{"formula": "non-crystalline SiO2 carrying 4.1 OH per nm² of surface", "case": "F atom (bonded to Ti; accepting an H bond from O; one of 4 alike) of intact adsorbed TiF4, adsorbate coverage of 0.69 per nm²", "xc": "HSE06 ΔSCF on r²SCAN+rVV10 geometries", "remark": "not checked against measurements; one small patch, and a learned potential made the glass; the surface is metastable, as it has a lower form", "core-level F 1s binding-energy shift (relative to F bonded to Ti in gaseous TiF4) [eV]": -2.36}
{"formula": "amorphous Al2O3 with 7.2 OH per nm²", "case": "F atom (bonded to Al of the surface) of reacted MoF6 (split into F5MoO (with O from the slab, with no bond to the surface) and F (on Al)), coverage 0.90 per nm²", "xc": "PBEsol ΔSCF on r²SCAN+rVV10 geometries", "remark": "not checked against measurements; one small patch, and a learned potential made the glass; the surface is metastable, as it has a lower form; includes a rearrangement of the slab; other products may be lower", "core-level F 1s binding-energy shift (relative to F bonded to Mo in gaseous MoF6) [eV]": -3.47}
{"formula": "non-crystalline HfO2 carrying 6.7 OH per nm² of surface", "case": "F atom (bonded to C; one of 5 alike) of intact adsorbed hexafluoroacetylacetone (enol), adsorbate coverage of 0.84 per nm²", "xc": "HSE06 ΔSCF on r²SCAN+rVV10 geometries", "remark": "not checked against measurements; one small patch, and a learned potential made the glass; at best metastable, as a reacted form is lower; a bond of the surface opens", "core-level F 1s binding-energy shift (relative to F bonded to C in gaseous Hhfac, 1.34 Å from its heavy neighbour) [eV]": -1.52}
{"formula": "Si(100)-(2×1), with one H on each dimer atom", "case": "F atom (bonded to Ta; F-Ta 1.87 Å; one of 4 alike) of intact adsorbed TaF5, coverage 0.85 per nm²", "xc": "r²SCAN ΔSCF on r²SCAN+rVV10 geometries", "remark": "not checked against measurements; less sure, as electrons probably drifted into a level that the hole pulls down", "core-level F 1s binding-energy shift (relative to F bonded to Ta in gaseous TaF5, 1.88 Å from its heavy neighbour) [eV]": -1.96, "final-state (screening) part of the F 1s shift (relative to F bonded to Ta in gaseous TaF5, 1.88 Å from its heavy neighbour) [eV]": -1.64}